Calculated properties

HSE06 on r²SCAN+rVV10 geometries predicts that wurtzite AlN containing 8.33 at.% lutetium relative to total cations ((0001) layer biaxially strained by +2%, one Al$_{44}$Lu$_{4}$N$_{48}$ quasirandom cell, no configurational averaging) (remark: this method missed its lab check) has a theoretical band gap (counting any defect levels) of 4.86 eV.
DFT (r2SCAN) gives H migration by the interstitial mechanism in TaN (P-62m) (at the highest saddle for diffusion along [001], H next to 1 N) a shortest H-N distance of 1.07 Å, a distance of H from the nearest ideal N site of 1.05 Å and a length of H's hop of 2.91 Å.
DFT (r2SCAN) gives charge-compensated Mg-doped Hf$_{0.5}$Zr$_{0.5}$O$_{2}$, space group Pbcn (No. 60), 3.12% cation-site doping, 1.56% of O sites vacant (fully relaxed, single Zr$_{16}$Hf$_{15}$MgO$_{63}$ SQS) (remark: not checked against measurements) a theoretical band gap (counting any defect levels) of 4.35 eV.
RPBE//rev-vdW-DF2 predicts that CH$_{3}$C(C)CH(ads) → CH$_{3}$C(C)C(ads) + H(ads) on the Ni(111) surface has an activation barrier from the adsorbed reactant of 0.84 eV.
HSE06+D3(BJ)//r²SCAN+rVV10 predicts that Cu6 supported on Si(100)-2×1 saturated with NH$_{2}$ and H (one of each per dimer, all NH$_{2}$ on the same side of the row) (lowest total energy among the structures sampled, no cluster-surface reaction) (remark: the same calculation in r2SCAN+rVV10 missed its lab check; an atom lies within the surface; includes the cost of raising sunken adatoms to the surface; a larger cell may hold a lower, longer shape; rests on an intact structure that is metastable against reacting with the surface) has a binding energy per atom against isolated adatoms (positive if bound) of 0.77 eV.
HSE06 ΔSCF predicts that a Ga atom (bonded to 3 N at 1.87 Å; 2.4 Å from the defect's centre; 5.9 Å into the Al0.25Ga0.75N from the interface at the Ga face (0001) of Al0.25Ga0.75N) at an N vacancy (charge +3; 6.1 Å into the Al0.25Ga0.75N from the interface at the N face (000-1) of Al0.25Ga0.75N) in a stack of Al$_{2}$O$_{3}$/Al$_{0.25}$Ga$_{0.75}$N(0001) stack (remark: atoms' shifts narrowly missed their lab check; one small model of the interface; the glass has partly ordered) has a core-level Ga 2p binding-energy shift (relative to the mean line inside the Al0.25Ga0.75N without the defect) of 2.07 eV.
transition-state theory on ωB97M-V//r²SCAN+rVV10 predicts that the reaction (O)2Al(OiPr)* + H2O → (O)2Al(OH)* + iPrOH (co-reactant's ligand exchange; following O-H* + AlMe2(OiPr) → O-AlMe(OiPr)* + CH4 and then O-H* + O-AlMe(OiPr)* → (O)2Al(OiPr)* + CH4; the grafted Al is bonded to one Al, two O and one OH of the surface) on hydroxylated α-Al2O3(0001), with 15.3 bridging OH per nm² (1.37 nm² cell) (remark: r2SCAN+rVV10 missed its lab check on barriers; the products lie above the transition state) has a log10 of the rate constant of crossing the barrier in s⁻¹ (from the adsorbed state, 300 °C) of 8.0 and a log10 of the rate constant of crossing the barrier in s⁻¹ (from the adsorbed state, 400 °C) of 8.8.
scalar-relativistic Hartree-Fock predicts that an isolated pair of neutral O and As atoms (lowest electronic state found, relative to the separate atoms) (remark: not checked against measurements) has an interaction energy (0.15 Å apart) of 8900.6 eV, an interaction energy (0.2 Å apart) of 5088.0 eV, an interaction energy (0.25 Å apart) of 3243.0 eV, an interaction energy (0.3 Å apart) of 2187.9 eV, an interaction energy (0.35 Å apart) of 1483.0 eV and an interaction energy (0.4 Å apart) of 1031.1 eV.
ωB97X-D3(BJ) predicts that gaseous MgMe2 (name: dimethylmagnesium) has a Mg-C distance (center to ligand) of 2.086 Å and a C-Mg-C angle of 180 degrees.
r²SCAN+rVV10 gives SiF$_{4}$ on clean monoclinic ZrO$_{2}$($\bar{1}$11) (non-dissociative adsorption, θ = 0.75 nm⁻²) (remark: at best metastable, as a reacted form is lower in r2SCAN+rVV10) a net Bader charge on the adsorbate of -0.04 e and a vacuum level shift on adsorption of 0.67 eV.
transition-state theory on rev-vdW-DF2//r²SCAN+rVV10 gives MoCl5 adsorbed on a full inhibitor layer of pinacolborane (bound by HBpin + H* → BC6H12O2* + H2; 1.7 per nm²), less one molecule per cell, on amorphous Si$_{3}$N$_{4}$ with 4.3 NH$_{2}$ and 4.3 NH per 100 Å² of surface (1.16 nm² supercell, gas pressure 10 Pa) (remark: not checked against measurements; one patch of a glass that a learned potential made; the slab has a lower form; with estimated vibrations) a log10 of the equilibrium fractional coverage by the intact molecule, ignoring reactions (400 °C) of -5.2.
rev-vdW-DF2//r²SCAN+rVV10 predicts that the etch step (*Si)2Ge(OH)2 + H2O(g) → (*Si)Ge(OH)3 + *SiH (H2O breaking the Ge-Si back bond; once the site has reacted with 1 H2O) on hydrogen-passivated Si$_{0.5}$Ge$_{0.5}$(100)-2×1 surface with a single H bonded to every dimer atom (fourfold-coordinated Ge, initially 1.79/1.80 Å from its O neighbors and 2.40/2.41 Å from its Si neighbors, 2.41 Å bond dissociates, 1.22 nm² simulation cell) (remark: r2SCAN+rVV10 missed its lab check on barriers; one random arrangement of the alloy) has an activation barrier (from the adsorbed state) of 1.63 eV, a transition-state energy (relative to the separated reactants) of 1.14 eV and a reverse barrier of 1.12 eV.
B3LYP-D4/C-PCM with no outer waters predicts that aqueous [Zn(OH)4]²⁻ (tetrahedral, singlet) has a highest harmonic wavenumber of 3812 cm-1.
DFT (PBEsol) predicts that polar orthorhombic (Pca21) ZrO$_{2}$ with Gd on 6.25% of the cation sites and compensating vacancies on 1.56% of the O sites ((111) film with ε$_{xx}$ = ε$_{yy}$ = 0% in the film plane, one Zr$_{30}$Gd$_{2}$O$_{63}$ SQS supercell, homogeneous reversal, former spacer layers carrying the polarization afterwards and former polar layers acting as spacers) (remark: the same calculation in r2SCAN+rVV10 missed its lab check; real films switch at far lower fields) has an intrinsic coercive field from the path's steepest slope (forward) of 5.0 MV/cm and an intrinsic coercive field from the path's steepest slope (backward) of 4.9 MV/cm.
DFT (LDA) predicts that w-AlN with 6.25% Hf and 2.08% compensating vacancies on the cation sublattice ((0001) film, equibiaxial strain 0%, one SQS realization (Al$_{44}$Hf$_{3}$N$_{48}$), single polarization domain) (remark: the same calculation in r2SCAN+rVV10 missed its lab check) has a piezoelectric constant d33,f of a clamped film (along its normal) of 6.03 pm/V.
r²SCAN-D4//PBE0-D3(BJ) predicts that the gas-phase reaction CH3CH(OH)CH2NCH2 → CH3CHOH + CH2NCH2 (remark: not checked against measurements) has a reaction enthalpy at 298 K of 270.4 kJ/mol.
RPBE//rev-vdW-DF2 gives CCHC(O)CHCCHC adsorbed on Ru(0001) (remark: the same calculation in rev-vdW-DF2 missed its lab check) a formation energy (against CH4(g), H2O(g) and H2(g)) of 9.40 eV.
optB88-vdW//rev-vdW-DF2 gives the surface reaction CCO_ads → CO_ads + C$_{ads}$ over Rh(211) (remark: not checked against measurements) a reaction energy (each species adsorbed separately) of -0.93 eV.
r²SCAN+rVV10 predicts that wz-AlN:Zn,Sn with 8.33% Zn and 8.33% Sn as percentages of all cation sites (fully relaxed, single Al$_{40}$Zn$_{4}$Sn$_{4}$N$_{48}$ SQS) has a mean Born effective charge of Al (perpendicular to c) of 2.56 e, a mean Born effective charge of Al (along c) of 2.70 e, a mean Born effective charge of Zn (perpendicular to c) of 1.79 e, a mean Born effective charge of Zn (along c) of 1.94 e, a mean Born effective charge of Sn (perpendicular to c) of 3.18 e and a mean Born effective charge of Sn (along c) of 3.57 e.
ωB97M-V//ωB97X-D3(BJ) gives the insertion channel of the gas-phase SiF$_{2}$ + RhCl(CO)$_{2}$ reaction leading to Rh(SiClF$_{2}$)(CO)$_{2}$ a Eckart tunneling factor at the highest transition state (100 °C) of 1, a Eckart tunneling factor at the highest transition state (200 °C) of 1, a Eckart tunneling factor at the highest transition state (300 °C) of 1 and a Eckart tunneling factor at the highest transition state (400 °C) of 1.
PBE0-D4//rev-vdW-DF2 predicts that the sublimation Al2(C7H13N2)2(Me)4(s) → Al2(C7H13N2)2(Me)4(g) (C7H13N2 has SMILES CC(C)[N-]C1=NCCC1) (molecular crystal, SG P21/c, 2 f.u./primitive cell) (remark: the same calculation in rev-vdW-DF2 missed its lab check on differences between like compounds) has a static sublimation energy (no vibrations) of 123.6 kJ/mol, a sublimation enthalpy at 298 K of 118.5 kJ/mol and a D4 dispersion part of the static sublimation energy of 133.1 kJ/mol.
PBEsol ΔSCF on r²SCAN+rVV10 geometries gives a surface Mo atom (bonded to 10 Mo, and to O of the adsorbate; 0.1 Å above the adsorbate-free surface's top heavy atom; one of 2 alike) beside intact adsorbed iPrOH on bare Mo(110) (coverage 0.89 per nm²) a core-level Mo 3d5/2 binding energy (from the Fermi level, calibrated to one measured line) of 227.80 eV and a core-level Mo 3d5/2 binding-energy shift (relative to the substrate's own line) of -0.10 eV.
r²SCAN with semicore states predicts that an O atom (bonded to 3 In and 1 Zn at 2.06 to 2.24 Å) in amorphous InGaZnO$_{4}$ (pristine, quenched model 8) (remark: such values missed their lab check; a learned potential made the glass; the sign means little, as η is near 1) has a quadrupole coupling C_Q of ¹⁷O of -3.00 MHz.
r²SCAN+rVV10 predicts that a short-circuited SrIrO$_{3}$/PbZr$_{0.5}$Ti$_{0.5}$O$_{3}$/SrIrO$_{3}$ (001) capacitor with a tetragonal P4mm film and SrO-terminated electrodes (17 cation planes thick, ending in (Zr,Ti)O2, ordered alloy, cubic perovskite SrIrO3 strained to fit the film, abrupt single-domain model, planes counted from the interface that the polarization points away from) (remark: not checked against measurements) has a density of states at the Fermi level in cation plane 7 of 2.2e-07 per eV per cation, a density of states at the Fermi level in cation plane 8 of 7.4e-08 per eV per cation, a density of states at the Fermi level in cation plane 9 of 7.9e-08 per eV per cation, a density of states at the Fermi level in cation plane 10 of 2e-08 per eV per cation, a density of states at the Fermi level in cation plane 11 of 7e-07 per eV per cation and a density of states at the Fermi level in cation plane 12 of 6.3e-07 per eV per cation.
transition-state theory on RPBE//r²SCAN+rVV10 predicts that the reaction Sb(CH3)3(g) → Sb(CH3)2* + CH3* (dissociative adsorption; Sb(CH3)2 goes to the In atom and CH3 to the P atom) at the two atoms of one dimer (bare In and bare P) on bare InP(001)(2×4) mixed-dimer surface (in-plane supercell area 2.77 nm²) (remark: r2SCAN+rVV10 missed its lab check on barriers) has a log10 of the rate of crossing the barrier in s⁻¹ (from the gas at 1 Torr, per free site, 400 °C) of -14.5, a log10 of the rate of crossing the barrier in s⁻¹ (from the gas at 1 Torr, per free site, 550 °C) of -11.5, a log10 of the rate of crossing the barrier in s⁻¹ (from the gas at 1 Torr, per free site, 700 °C) of -9.4 and a log10 of the rate constant of crossing the barrier in s⁻¹ (from the adsorbed state, 400 °C) of -4.3.
r²SCAN+rVV10 gives Ge-substituted Hf$_{0.5}$Zr$_{0.5}$O$_{2}$ (monoclinic, P21/c) with a Ge cation fraction of 6.25% (film constrained in plane to the (111) net of the polar phase, biaxially strained by 0%, own lowest-energy orientation, alloy modeled by one Hf$_{15}$Zr$_{15}$Ge$_{2}$O$_{64}$ SQS) (remark: the monoclinic phase is strongly distorted) an effective coordination number of O of 3.1 and a mean bond length of O of 2.103 Å.
r²SCAN+rVV10 gives S* on clean W(110) (adsorbate loading of 0.88 per nm²) a shortest bond from adsorbate S to surface W of 2.39 Å.
HSE06 (relaxed in HSE06) predicts that N_O in amorphous In-Ga oxide (In:Ga = 1:1) (relative to half a molecule each of N$_{2}$ and O$_{2}$, electron chemical potential at the CBM, O site with original nearest neighbours Ga at 1.82, 2.01 Å and In at 2.16, 2.20 Å) (remark: a learned potential made the glass; not checked against measurements, and a related check on crystals missed; one site in one model) has a formation energy (charge +1) of 4.39 eV and a formation energy (charge 0) of 4.78 eV.
DFT (r2SCAN) predicts that an O vacancy (charge +1; the missing O was bonded to 1 In, 1 Ga and 1 Zn; nearest metals Ga at 1.9 Å, Zn at 2.4 Å, In at 2.5 Å, Zn at 2.9 Å and In at 3.5 Å) in amorphous In-Ga-Zn oxide (In:Ga:Zn = 4:2:3) (remark: not checked against measurements; a learned potential made the glass; it may ionize in a larger cell; this form is never the stable one in HSE06) has a standard deviation of the whole ESR pattern from In, Ga and H hyperfine splittings of 103.8 mT, a standard deviation of the whole ESR pattern from In, Ga and H hyperfine splittings (without the nucleus that adds most) of 33.0 mT and a participation ratio of the spin (as a share of a cell of about 170 atoms) of 0.034.
LC-ωPBE-D3(BJ)/SMD//B3LYP-D4 predicts that HF$_{2}$⁻-mediated Si–N bond breaking in the SiF$_{3}$-NH$_{2}$ cluster model of silicon nitride in water (3 extra explicit H2O, [etchant] = 1 M, associative pathway) (remark: this method missed its lab check) has a Gibbs energy of the reactant complex relative to the separated reactants (25 °C) of 33.7 kJ/mol, a Gibbs energy of the first intermediate relative to the separated reactants (adduct, 25 °C) of -16.8 kJ/mol, a Gibbs energy of the second transition state relative to the separated reactants (2 H transfers, 25 °C) of -9.6 kJ/mol, a Gibbs energy of the second intermediate relative to the separated reactants (adduct, 25 °C) of -43.5 kJ/mol, a Gibbs energy of the third transition state relative to the separated reactants (Si-O forms, 25 °C) of -31.1 kJ/mol and a Gibbs energy of the third intermediate relative to the separated reactants (adduct, 25 °C) of -78.0 kJ/mol.
ωB97X-D3(BJ) gives gaseous FeS2⁻ (sextet, anion of: iron disulfide) a harmonic wavenumber (mode 1 of 4 in ascending order) of 27 cm-1, a harmonic wavenumber (mode 2 of 4 in ascending order) of 29 cm-1, a harmonic wavenumber (mode 3 of 4 in ascending order) of 427 cm-1 and a harmonic wavenumber (mode 4 of 4 in ascending order) of 577 cm-1.
r²SCAN+rVV10//rev-vdW-DF2 gives Mo(NH)(PF$_{3}$)* on the Mo/N-terminated β-Mo$_{2}$N(001) surface (remark: the same calculation in rev-vdW-DF2 missed its lab check; some starts fell apart, so it may be short-lived) a formation energy (against Mo(s), HF(g), PH3(g), NH3(g) and H2(g)) of -2.72 eV.